Relaxed structures from a DFT study of interstitial H in amorphous In-Mg oxide (In:Mg = 5:1)

They can include metastable forms and reference structures, such as a clean host or a free molecule. Learned potentials proposed many of the starting structures, and made any amorphous part.

A periodic cell (HIn50Mg10O85, charge -1), relaxed in r2SCAN:
146
Lattice="12.3427 0 0 0 12.3427 0 0 0 12.3427" pbc="T T T"
O 12.232 9.55 0.118
In 1.698 10.639 0.106
In 5.229 0.242 0.189
In 5.152 3.312 0.161
Mg 1.88 1.631 0.32
O 8.393 4.018 0.398
O 1.687 6.339 0.358
Mg 11.254 0.722 0.467
O 3.818 1.633 0.734
In 8.223 11.165 0.739
In 4.856 9.271 0.798
O 0.785 0.028 0.935
O 3.525 4.386 0.892
O 9.314 9.466 0.918
O 9.243 0.557 1.049
O 8.306 6.951 1.004
O 6.226 11.055 1.024
In 10.387 4.277 1.133
Mg 1.514 4.446 1.305
H 6.408 8.511 1.318
O 2.664 9.389 1.533
In 7.515 5.417 2.019
O 4.305 6.958 2.036
O 12.189 7.489 1.962
In 11.27 9.393 2.029
O 6.045 4.007 2.155
In 2.104 7.412 2.153
O 1.761 2.572 2.307
O 12.009 4.579 2.418
Mg 8.189 8.449 2.377
O 5.532 0.851 2.721
O 11.513 1.529 2.736
In 3.524 1.563 2.938
In 4.205 4.917 2.876
O 9.41 5.053 2.895
O 10.712 11.22 2.93
O 2.124 5.44 3.035
In 9.647 0.701 3.175
O 4.846 9.782 3.164
O 7.9 10.499 3.216
In 0.413 12.192 3.156
O 2.518 12.161 3.326
O 8.589 2.391 3.441
In 11.052 6.385 3.387
O 9.956 8.309 3.452
O 0.585 10.003 3.492
O 7.06 7.146 3.553
In 2.811 10.151 3.585
In 6.097 11.434 3.719
In 6.48 2.51 3.8
In 0.321 3.035 3.785
In 4.988 7.796 3.908
O 4.35 3.139 4.112
O 2.564 8.083 4.212
In 9.536 10.175 4.512
In 9.374 3.775 4.845
O 4.41 5.915 4.763
O 0.125 6.877 4.923
O 7.252 4.136 5.001
In 2.139 6.029 5.019
O 6.716 0.791 5.143
O 0.404 0.6 5.246
O 9.574 12.28 5.227
O 9.952 5.846 5.337
In 8.126 6.822 5.281
O 1.636 3.873 5.395
In 0.571 9.016 5.363
O 11.355 3.296 5.457
O 5.285 10.834 5.692
O 3.637 1.17 5.782
O 2.232 10.348 5.79
O 8.442 8.884 5.865
O 5.165 8.261 6.089
O 11.019 10.03 6.063
In 3.499 3.211 6.172
In 2.042 0.074 6.52
In 11.299 12.129 6.577
In 8.21 0.783 6.65
In 11.452 6.444 6.732
In 5.273 0.276 6.795
In 4.9 6.296 6.838
In 6.708 9.655 6.799
O 8.86 2.902 6.864
O 7.144 6.093 6.926
O 2.784 6.19 6.961
In 0.372 3.34 7.143
In 6.945 3.869 7.092
In 3.714 9.64 7.072
O 0.348 8.174 7.272
O 4.872 4.224 7.367
O 6.417 1.781 7.707
In 9.848 9.167 7.729
O 7.228 11.539 7.69
O 2.22 2.696 7.894
O 3.582 11.756 7.916
O 0.56 11.914 7.91
O 9.902 0.513 7.985
O 9.932 7.09 7.982
O 0.118 5.218 8.054
O 7.901 8.996 8.511
O 5.28 9.761 8.523
Mg 7.466 7.059 8.596
In 9.75 2.62 8.72
In 1.814 6.483 8.743
O 2.781 8.535 8.69
O 5.474 6.644 8.903
O 11.87 2.454 9.002
In 0.675 9.362 8.997
O 11.009 10.097 9.146
O 6.981 3.942 9.265
Mg 5.05 4.732 9.524
In 6.928 10.622 9.706
Mg 0.432 0.142 9.819
In 6.44 1.851 9.834
O 9.9 4.379 9.842
In 10.473 6.455 9.917
In 4.713 8.296 9.869
Mg 9.675 12.264 9.886
In 2.552 3.013 9.966
O 3.043 5.227 9.977
O 0.34 7.387 9.979
In 3.445 11.795 9.994
O 8.607 1.608 10.193
O 4.595 2.878 10.333
O 8.293 6.645 10.27
O 1.534 10.744 10.299
O 5.583 12.258 10.282
O 2.115 1.013 10.573
In 11.75 3.628 10.812
O 8.656 10.919 10.919
In 7.796 4.818 10.952
O 11.236 12.165 11.034
O 6.439 9.045 11.059
O 10.355 8.114 11.181
Mg 10.729 10.102 11.154
O 5.696 5.159 11.528
O 1.265 3.344 11.716
O 3.837 8.062 11.668
In 8.278 8.199 11.71
O 11.269 5.466 11.852
In 3.672 6.042 11.978
O 3.77 11.043 11.988
O 6.612 1.852 12.072
In 12.282 7.358 12.11
Mg 8.636 2.055 12.21
O 10.709 2.562 12.29

A periodic cell (HIn50Mg10O85, charge -1), relaxed in HSE06:
146
Lattice="12.3427 0 0 0 12.3427 0 0 0 12.3427" pbc="T T T"
O 12.228 9.543 0.118
In 1.689 10.638 0.104
In 5.225 0.24 0.155
In 5.153 3.315 0.164
Mg 1.884 1.63 0.316
O 8.402 4.037 0.384
O 1.694 6.349 0.364
Mg 11.256 0.72 0.46
O 3.83 1.625 0.733
In 8.223 11.177 0.707
In 4.838 9.288 0.799
O 0.788 0.024 0.93
O 3.536 4.392 0.895
O 9.291 9.475 0.912
O 8.254 6.971 1.02
O 6.234 11.072 0.987
O 9.242 0.559 1.051
In 10.395 4.287 1.124
Mg 1.526 4.45 1.315
H 6.364 8.524 1.329
O 2.662 9.39 1.524
In 7.525 5.417 2.031
O 12.18 7.494 1.955
In 11.257 9.394 2.021
O 4.297 6.954 2.062
O 6.051 4.019 2.167
In 2.112 7.409 2.155
O 1.764 2.575 2.305
O 12.007 4.583 2.413
Mg 8.173 8.466 2.389
O 5.527 0.843 2.76
O 11.527 1.521 2.753
In 3.525 1.558 2.923
In 4.206 4.917 2.885
O 9.422 5.056 2.88
O 10.705 11.216 2.925
O 2.129 5.442 3.039
In 9.663 0.707 3.176
O 4.833 9.792 3.187
O 7.88 10.489 3.244
In 0.413 12.186 3.162
O 2.516 12.163 3.33
In 11.051 6.395 3.384
O 9.959 8.322 3.442
O 8.593 2.377 3.468
O 0.582 10.01 3.494
O 7.065 7.145 3.575
In 2.802 10.15 3.576
In 6.095 11.433 3.749
In 6.479 2.499 3.814
In 0.321 3.052 3.771
In 4.995 7.801 3.904
O 4.34 3.126 4.106
O 2.54 8.088 4.198
In 9.533 10.182 4.512
O 4.408 5.929 4.758
In 9.371 3.775 4.855
O 0.119 6.885 4.916
O 7.254 4.106 5.015
In 2.14 6.04 5.014
O 0.402 0.548 5.245
O 6.711 0.795 5.168
O 9.571 12.281 5.228
O 9.946 5.854 5.331
In 8.132 6.842 5.297
O 11.357 3.297 5.443
O 1.635 3.876 5.387
In 0.574 9.025 5.357
O 5.302 10.837 5.713
O 3.625 1.174 5.846
O 2.249 10.329 5.795
O 8.441 8.891 5.864
O 5.167 8.262 6.092
O 11.006 10.036 6.068
In 3.484 3.211 6.173
In 2.039 0.039 6.511
In 11.293 12.131 6.582
In 8.208 0.776 6.657
In 11.457 6.468 6.72
In 5.271 0.272 6.811
In 4.904 6.294 6.827
In 6.713 9.656 6.802
O 8.851 2.898 6.874
O 7.149 6.091 6.923
O 2.792 6.205 6.946
In 0.366 3.366 7.134
In 6.937 3.86 7.095
In 3.722 9.625 7.085
O 4.872 4.224 7.34
O 0.352 8.191 7.257
O 6.413 1.77 7.723
In 9.86 9.169 7.733
O 7.229 11.534 7.697
O 2.207 2.767 7.907
O 3.581 11.726 7.923
O 0.554 11.976 7.904
O 9.895 0.516 7.987
O 0.134 5.246 8.009
O 9.961 7.102 7.988
O 7.916 8.996 8.493
O 5.29 9.741 8.527
Mg 7.458 7.063 8.596
In 9.737 2.639 8.719
In 1.831 6.457 8.733
O 2.792 8.513 8.695
O 5.473 6.635 8.892
O 11.838 2.519 8.978
In 0.689 9.3 9.021
O 11.047 10.058 9.146
O 6.974 3.938 9.263
Mg 5.046 4.726 9.522
In 6.938 10.619 9.696
Mg 0.446 0.087 9.825
In 6.435 1.854 9.837
O 9.895 4.391 9.849
In 10.461 6.454 9.919
In 4.737 8.281 9.869
Mg 9.674 12.3 9.897
In 2.554 2.998 9.963
O 3.045 5.228 9.982
O 0.354 7.354 9.984
In 3.44 11.782 9.99
O 8.606 1.634 10.196
O 4.589 2.874 10.335
O 8.288 6.641 10.269
O 1.539 10.712 10.295
O 5.579 12.256 10.277
O 2.12 0.994 10.56
In 11.742 3.622 10.812
In 7.782 4.818 10.943
O 8.658 10.945 10.9
O 6.475 9.037 11.03
O 11.24 12.163 11.028
Mg 10.731 10.095 11.135
O 10.353 8.1 11.189
O 5.691 5.144 11.521
O 1.265 3.329 11.689
O 3.884 8.039 11.667
In 8.279 8.184 11.718
O 11.279 5.459 11.851
In 3.665 6.032 11.967
O 3.759 11.041 11.98
O 6.604 1.86 12.066
In 12.282 7.348 12.113
Mg 8.635 2.068 12.215
O 10.714 2.567 12.299

A periodic cell (HIn50Mg10O85, charge +1), relaxed in r2SCAN:
146
Lattice="12.3427 0 0 0 12.3427 0 0 0 12.3427" pbc="T T T"
O 10.677 2.566 0.004
O 12.276 9.527 0.135
In 1.668 10.687 0.116
In 5.152 3.21 0.172
In 5.283 0.108 0.338
Mg 1.88 1.6 0.344
O 8.363 4.005 0.275
O 1.769 6.336 0.35
Mg 11.222 0.699 0.498
O 3.824 1.564 0.741
O 6.254 10.654 0.747
O 7.253 7.54 0.781
O 3.582 4.381 0.91
O 0.754 0.041 0.962
O 9.224 0.464 1.023
In 4.65 9.234 0.998
O 9.383 9.266 1.035
In 8.275 10.993 0.954
In 10.303 4.372 1.092
Mg 1.573 4.408 1.297
In 7.178 5.56 1.286
O 2.581 9.392 1.577
O 12.248 7.455 1.94
O 4.38 7.105 2.001
O 6.083 4.036 2.136
O 9.266 5.953 2.104
In 11.368 9.382 2.066
In 2.1 7.399 2.179
O 1.749 2.582 2.326
Mg 8.502 7.901 2.312
O 5.58 0.79 2.612
O 11.797 4.523 2.553
O 11.466 1.486 2.807
In 3.535 1.549 2.926
In 4.25 4.911 2.882
O 10.747 11.197 2.924
O 2.16 5.43 3.008
O 4.896 9.819 3.139
In 9.551 0.644 3.174
O 8.033 11.085 3.193
In 0.397 12.185 3.189
In 11.052 6.387 3.342
O 2.524 12.151 3.311
O 8.694 2.512 3.377
O 10.071 8.344 3.526
O 0.616 9.985 3.534
O 7.063 7.316 3.608
In 2.811 10.152 3.636
In 6.557 2.587 3.746
In 0.286 2.973 3.82
In 6.096 11.52 3.829
In 5.021 7.815 3.964
O 4.413 3.102 4.077
O 2.637 8.064 4.218
In 9.53 10.175 4.483
O 4.441 5.896 4.744
O 0.149 6.844 4.892
In 9.413 3.619 5.021
In 2.156 6.001 5.01
O 6.703 0.89 5.148
O 7.328 4.138 5.06
O 9.923 5.729 5.146
O 0.422 0.607 5.285
In 8.066 6.705 5.264
O 9.59 12.296 5.264
O 1.651 3.85 5.39
In 0.547 8.998 5.383
O 11.392 3.254 5.573
O 5.308 10.833 5.703
O 3.641 1.137 5.768
O 8.445 8.872 5.825
O 2.231 10.341 5.797
O 11.022 10.019 6.049
In 3.513 3.177 6.142
O 5.151 8.245 6.129
In 2.044 0.065 6.55
In 11.443 6.354 6.634
In 11.307 12.094 6.587
In 8.203 0.719 6.685
In 5.258 0.278 6.832
In 4.918 6.249 6.834
In 6.732 9.602 6.8
O 8.862 2.812 6.949
O 2.803 6.125 6.954
O 7.152 6.076 6.985
In 6.943 3.804 7.112
In 3.732 9.665 7.05
In 0.425 3.3 7.192
O 4.877 4.177 7.344
O 0.333 8.117 7.259
In 9.866 9.108 7.674
O 7.207 11.495 7.691
O 6.418 1.725 7.762
O 2.268 2.666 7.914
O 9.968 7.024 7.9
O 3.591 11.747 7.945
O 0.57 11.821 7.924
O 9.904 0.409 8.035
O 0.079 5.191 8.058
O 7.931 8.978 8.508
O 5.286 9.729 8.532
O 2.747 8.522 8.617
In 1.793 6.44 8.699
Mg 7.426 7.067 8.679
In 9.836 2.456 8.758
O 5.446 6.58 8.919
In 0.676 9.394 8.925
O 11.955 2.344 9.073
O 10.994 10.055 9.12
O 6.92 3.873 9.243
Mg 5.046 4.675 9.494
In 4.545 8.232 9.736
In 6.922 10.596 9.693
Mg 0.416 0.174 9.805
O 9.962 4.29 9.769
In 10.624 6.405 9.815
In 6.429 1.764 9.884
Mg 9.642 12.119 9.934
In 2.566 2.985 9.994
O 3.079 5.224 9.987
O 0.4 7.373 9.956
In 3.446 11.782 10.042
O 8.598 1.518 10.223
O 8.45 6.597 10.261
O 1.541 10.718 10.301
O 5.591 12.166 10.326
O 4.614 2.874 10.374
O 2.114 0.995 10.594
In 7.995 4.687 10.726
O 6.545 8.703 10.769
In 11.775 3.551 10.864
O 8.653 10.666 10.984
O 11.233 12.125 11.044
O 10.508 8.075 11.135
Mg 10.885 10.077 11.123
In 8.513 8.268 11.601
H 6.178 8.398 11.614
O 5.865 5.12 11.703
O 4.078 8.029 11.692
O 1.303 3.33 11.757
O 11.319 5.438 11.787
In 3.736 6.01 11.969
O 6.604 1.731 12.12
In 0.016 7.33 12.092
O 3.734 11.04 12.059
Mg 8.62 1.979 12.238

A periodic cell (HIn50Mg10O85, charge +1), relaxed in HSE06:
146
Lattice="12.3427 0 0 0 12.3427 0 0 0 12.3427" pbc="T T T"
O 10.688 2.568 0.01
O 12.264 9.521 0.13
In 1.649 10.69 0.106
In 5.148 3.213 0.167
In 5.273 0.111 0.324
Mg 1.876 1.599 0.336
O 8.387 4.007 0.255
O 1.788 6.362 0.347
Mg 11.22 0.694 0.496
O 3.825 1.568 0.737
O 7.293 7.473 0.791
O 6.239 10.667 0.752
O 3.602 4.401 0.913
O 0.754 0.038 0.958
O 9.218 0.458 1.026
In 4.626 9.256 1.007
O 9.361 9.267 1.029
In 8.263 10.992 0.956
In 10.326 4.38 1.079
Mg 1.601 4.413 1.293
In 7.206 5.512 1.286
O 2.566 9.402 1.564
O 12.245 7.456 1.933
O 4.373 7.141 2.004
O 6.082 4.032 2.149
O 9.282 5.923 2.119
In 11.359 9.376 2.058
In 2.105 7.405 2.179
O 1.746 2.591 2.319
Mg 8.503 7.879 2.318
O 5.562 0.786 2.632
O 11.794 4.528 2.557
O 11.472 1.475 2.816
In 3.524 1.548 2.91
In 4.255 4.905 2.892
O 10.743 11.187 2.918
O 2.175 5.441 3.006
O 4.878 9.83 3.145
In 9.559 0.639 3.176
O 8.026 11.089 3.196
In 0.393 12.177 3.193
In 11.055 6.388 3.344
O 2.518 12.157 3.324
O 8.684 2.483 3.418
O 10.07 8.346 3.518
O 0.609 9.986 3.535
O 7.075 7.347 3.642
In 2.799 10.154 3.628
In 6.545 2.566 3.765
In 0.276 2.982 3.806
In 6.096 11.522 3.837
In 5.029 7.825 3.956
O 4.393 3.089 4.074
O 2.626 8.071 4.202
In 9.531 10.18 4.478
O 4.444 5.915 4.726
O 0.147 6.858 4.889
In 9.398 3.62 5.038
In 2.157 6.016 5.002
O 7.313 4.085 5.08
O 6.689 0.877 5.166
O 9.92 5.735 5.155
O 0.413 0.554 5.273
In 8.098 6.762 5.284
O 9.581 12.287 5.27
O 1.642 3.859 5.381
In 0.544 9.014 5.384
O 11.384 3.237 5.561
O 5.319 10.835 5.71
O 3.62 1.15 5.838
O 8.447 8.9 5.829
O 2.247 10.322 5.798
O 5.151 8.25 6.129
O 11.014 10.023 6.054
In 3.488 3.186 6.152
In 2.035 0.029 6.533
In 11.456 6.389 6.632
In 11.295 12.1 6.592
In 8.194 0.709 6.689
In 5.249 0.27 6.841
In 4.932 6.248 6.813
In 6.73 9.609 6.803
O 2.816 6.141 6.937
O 8.852 2.8 6.959
O 7.161 6.08 6.963
In 6.93 3.788 7.115
In 3.736 9.652 7.062
In 0.409 3.324 7.183
O 0.354 8.132 7.248
O 4.876 4.184 7.32
In 9.871 9.125 7.684
O 7.201 11.493 7.699
O 6.404 1.712 7.774
O 2.25 2.767 7.936
O 9.996 7.049 7.903
O 3.586 11.717 7.948
O 0.559 11.895 7.911
O 9.889 0.409 8.043
O 0.089 5.215 8.024
O 7.938 8.98 8.491
O 5.293 9.713 8.539
O 2.762 8.495 8.63
In 1.814 6.408 8.692
Mg 7.433 7.069 8.663
In 9.824 2.465 8.757
O 5.46 6.573 8.901
In 0.685 9.32 8.967
O 11.925 2.395 9.054
O 11.035 10.017 9.124
O 6.913 3.867 9.24
Mg 5.044 4.675 9.488
In 4.563 8.209 9.72
In 6.931 10.596 9.689
Mg 0.423 0.129 9.805
O 9.957 4.298 9.774
In 10.615 6.4 9.815
In 6.42 1.762 9.885
In 2.568 2.98 9.998
O 3.098 5.247 10.003
O 0.41 7.335 9.956
In 3.441 11.776 10.038
Mg 9.631 12.159 9.959
O 8.592 1.547 10.228
O 8.448 6.587 10.245
O 1.544 10.693 10.291
O 5.585 12.163 10.323
O 4.608 2.876 10.375
O 2.114 0.985 10.577
In 7.988 4.684 10.713
O 6.593 8.714 10.77
In 11.77 3.541 10.861
O 8.65 10.7 10.97
O 11.234 12.123 11.041
O 10.501 8.054 11.143
Mg 10.862 10.071 11.114
In 8.51 8.225 11.62
H 6.14 8.441 11.577
O 1.307 3.326 11.735
O 5.877 5.099 11.708
O 4.174 8.024 11.688
O 11.336 5.428 11.783
In 3.755 6.025 11.977
O 6.591 1.732 12.118
In 0.016 7.32 12.093
O 3.715 11.053 12.056
Mg 8.616 1.98 12.243

A periodic cell (HIn50Mg10O85, charge -1), relaxed in r2SCAN:
146
Lattice="12.3427 0 0 0 12.3427 0 0 0 12.3427" pbc="T T T"
In 5.124 3.257 0.14
O 12.186 9.538 0.119
In 1.62 10.677 0.085
In 5.266 0.161 0.327
Mg 1.873 1.627 0.319
Mg 11.234 0.668 0.419
O 8.457 3.997 0.353
O 1.712 6.331 0.377
O 3.818 1.602 0.725
In 4.643 9.261 0.794
In 8.251 11.107 0.849
O 0.747 0.053 0.93
O 3.586 4.436 0.922
O 7.786 6.975 0.898
O 9.266 0.524 0.958
O 6.224 10.791 0.977
In 10.501 4.176 1.133
O 9.199 9.316 1.067
Mg 1.582 4.441 1.355
O 2.529 9.405 1.51
In 7.59 5.257 1.974
O 4.449 7.254 1.988
O 12.193 7.467 1.965
In 11.274 9.357 2.047
O 6.053 3.917 2.116
In 2.14 7.433 2.157
O 1.761 2.565 2.299
O 12.106 4.551 2.438
Mg 8.253 8.132 2.411
O 5.518 0.785 2.675
O 11.436 1.524 2.787
O 9.514 5.068 2.782
In 3.517 1.565 2.942
In 4.341 4.991 2.866
O 10.733 11.195 2.877
O 2.266 5.485 3.007
In 9.523 0.637 3.145
O 4.735 9.893 3.059
O 8.101 11.25 3.162
In 0.358 12.201 3.167
O 2.462 12.187 3.323
O 8.593 2.43 3.364
In 11.129 6.32 3.398
O 7.187 6.761 3.53
O 9.946 8.267 3.505
O 0.555 10.018 3.522
In 2.746 10.169 3.591
In 6.1 11.4 3.745
In 6.485 2.466 3.794
In 0.324 2.973 3.807
H 6.91 9.111 3.765
In 5.285 7.935 3.877
O 4.372 3.158 4.088
O 2.447 8.109 4.226
In 9.527 10.2 4.472
O 4.501 6.059 4.672
In 9.38 3.705 4.862
O 0.147 6.805 4.938
O 7.265 4.033 5.039
In 2.199 6.047 4.992
O 6.712 0.797 5.167
O 0.421 0.647 5.285
O 9.982 5.766 5.314
In 8.209 6.818 5.301
O 9.626 12.276 5.271
O 1.661 3.873 5.37
In 0.594 8.969 5.36
O 11.369 3.294 5.474
O 3.661 1.149 5.745
O 5.305 10.824 5.7
O 2.241 10.354 5.807
O 8.486 8.901 5.874
O 11.041 9.994 6.03
In 3.517 3.191 6.14
O 5.202 8.271 6.106
In 2.062 0.076 6.531
In 11.322 12.089 6.587
In 8.232 0.741 6.676
In 11.471 6.369 6.728
In 5.283 0.275 6.801
In 4.957 6.279 6.78
In 6.73 9.644 6.821
O 8.894 2.847 6.893
O 2.846 6.144 6.929
O 7.184 6.066 6.908
In 0.399 3.292 7.123
In 6.977 3.815 7.114
In 3.737 9.643 7.066
O 4.899 4.204 7.327
O 0.384 8.107 7.269
O 6.433 1.742 7.746
In 9.859 9.13 7.691
O 7.252 11.508 7.726
O 2.244 2.617 7.853
O 0.586 11.826 7.907
O 3.607 11.766 7.936
O 9.93 0.463 8.023
O 9.951 7.05 7.96
O 0.161 5.166 8.051
O 7.912 8.958 8.53
O 5.288 9.748 8.544
Mg 7.486 7.02 8.583
In 9.793 2.56 8.748
In 1.817 6.484 8.681
O 2.796 8.513 8.661
O 5.495 6.605 8.876
O 11.928 2.39 9.006
In 0.703 9.362 8.955
O 11.022 10.025 9.117
O 6.998 3.903 9.278
Mg 5.053 4.681 9.472
Mg 0.425 0.148 9.783
O 9.966 4.351 9.811
In 4.721 8.246 9.847
In 6.918 10.567 9.757
In 6.445 1.793 9.866
In 2.553 2.967 9.927
O 3.037 5.191 9.915
In 10.493 6.435 9.914
Mg 9.645 12.197 9.906
O 0.349 7.368 9.973
In 3.467 11.79 10.027
O 8.608 1.552 10.201
O 4.593 2.828 10.303
O 8.326 6.623 10.252
O 1.55 10.724 10.29
O 5.601 12.198 10.35
O 2.104 0.99 10.57
In 11.806 3.632 10.782
In 7.748 4.837 10.966
O 8.68 10.786 10.969
O 11.245 12.102 10.994
O 6.381 8.975 11.112
Mg 10.765 10.057 11.096
O 10.356 8.077 11.22
O 5.653 5.1 11.474
O 3.778 8.024 11.621
O 1.321 3.356 11.701
In 8.284 8.214 11.672
O 11.297 5.444 11.863
In 3.632 5.987 11.878
O 3.729 11.06 12.046
O 6.608 1.791 12.108
In 12.309 7.338 12.109
Mg 8.643 2.03 12.186
O 10.766 2.522 12.24

A periodic cell (HIn50Mg10O85, charge -1), relaxed in HSE06:
146
Lattice="12.3427 0 0 0 12.3427 0 0 0 12.3427" pbc="T T T"
In 5.125 3.264 0.147
O 12.177 9.531 0.115
In 1.601 10.682 0.08
In 5.255 0.16 0.293
Mg 1.871 1.627 0.316
O 8.457 4.006 0.34
Mg 11.228 0.667 0.421
O 1.725 6.352 0.381
O 3.823 1.603 0.723
In 4.606 9.282 0.839
In 8.238 11.102 0.846
O 0.745 0.053 0.928
O 3.602 4.455 0.931
O 7.781 6.973 0.907
O 6.209 10.794 0.927
O 9.253 0.518 0.963
In 10.508 4.197 1.116
O 9.184 9.319 1.052
Mg 1.594 4.453 1.369
O 2.506 9.419 1.511
In 7.602 5.259 1.977
O 4.44 7.306 2.007
O 12.185 7.47 1.954
In 11.268 9.357 2.04
O 6.059 3.934 2.134
In 2.145 7.441 2.16
O 1.764 2.574 2.299
O 12.107 4.553 2.434
Mg 8.255 8.128 2.414
O 5.514 0.797 2.694
O 11.44 1.509 2.806
O 9.529 5.076 2.754
In 3.515 1.561 2.924
In 4.338 4.975 2.888
O 10.724 11.185 2.877
O 2.279 5.498 3.011
In 9.524 0.627 3.148
O 4.725 9.926 3.072
O 8.085 11.244 3.168
In 0.354 12.196 3.178
O 2.457 12.195 3.333
O 8.598 2.411 3.407
In 11.127 6.325 3.39
O 7.213 6.747 3.541
O 9.957 8.28 3.487
O 0.55 10.029 3.531
In 2.737 10.175 3.593
H 6.896 9.091 3.723
In 6.485 2.465 3.81
In 0.316 2.982 3.794
In 6.094 11.425 3.765
In 5.305 7.943 3.87
O 4.362 3.139 4.091
O 2.415 8.116 4.213
In 9.527 10.199 4.471
O 4.508 6.077 4.658
In 9.38 3.692 4.892
O 0.139 6.812 4.928
In 2.195 6.062 4.988
O 7.27 4.012 5.059
O 6.701 0.808 5.188
O 0.414 0.592 5.28
O 9.982 5.762 5.31
In 8.211 6.811 5.312
O 9.612 12.266 5.278
O 1.659 3.876 5.361
In 0.595 8.98 5.357
O 11.372 3.275 5.47
O 5.327 10.829 5.707
O 3.646 1.151 5.814
O 8.477 8.897 5.849
O 2.262 10.332 5.813
O 11.028 9.997 6.037
In 3.498 3.189 6.148
O 5.202 8.273 6.104
In 2.055 0.038 6.519
In 11.309 12.093 6.593
In 8.224 0.733 6.683
In 11.48 6.392 6.715
In 5.277 0.264 6.819
In 4.964 6.28 6.768
In 6.736 9.642 6.814
O 8.879 2.837 6.907
O 7.185 6.065 6.912
O 2.857 6.165 6.91
In 0.395 3.317 7.12
In 6.962 3.803 7.122
In 3.743 9.624 7.086
O 4.896 4.209 7.303
O 0.396 8.122 7.254
In 9.873 9.131 7.689
O 7.245 11.503 7.726
O 6.421 1.731 7.761
O 2.234 2.696 7.874
O 3.603 11.732 7.943
O 0.576 11.886 7.898
O 9.916 0.464 8.028
O 0.179 5.195 8.01
O 9.985 7.062 7.96
O 7.933 8.96 8.493
O 5.302 9.729 8.539
Mg 7.472 7.031 8.586
In 9.781 2.571 8.748
In 1.842 6.46 8.674
O 2.809 8.49 8.677
O 5.49 6.601 8.868
O 11.899 2.443 8.982
In 0.711 9.295 8.989
O 11.056 9.989 9.117
O 6.987 3.897 9.278
Mg 5.048 4.682 9.475
In 6.938 10.569 9.74
Mg 0.438 0.096 9.787
O 9.971 4.357 9.813
In 6.434 1.794 9.871
In 2.557 2.957 9.931
O 3.044 5.201 9.928
In 10.486 6.428 9.908
In 4.755 8.241 9.853
Mg 9.643 12.234 9.926
O 0.366 7.336 9.977
In 3.46 11.777 10.024
O 8.602 1.58 10.207
O 8.326 6.608 10.244
O 4.587 2.83 10.312
O 1.549 10.697 10.285
O 5.594 12.195 10.342
O 2.108 0.974 10.556
In 11.796 3.617 10.783
In 7.737 4.831 10.955
O 6.449 8.961 11.044
O 8.683 10.822 10.957
O 11.25 12.105 10.994
Mg 10.753 10.054 11.083
O 10.356 8.06 11.215
O 5.654 5.09 11.476
O 3.856 8.018 11.64
O 1.319 3.342 11.675
In 8.291 8.185 11.68
O 11.314 5.435 11.856
In 3.635 5.992 11.877
O 3.707 11.064 12.042
O 6.593 1.794 12.105
In 12.308 7.329 12.108
Mg 8.635 2.034 12.195
O 10.768 2.527 12.255
